Computed values

* zinc-blende AlP (F-43m), interstitial N: DD-RSH-CAM distance from the N atom to its nearest neighbour, P (charge +2) 1.64 Å, distance from the N atom to its nearest neighbour, P (charge +1) 1.61 Å, distance from the N atom to its nearest neighbour, P (charge 0) 1.65 Å, distance from the N atom to its nearest neighbour, P (charge -1) 1.71 Å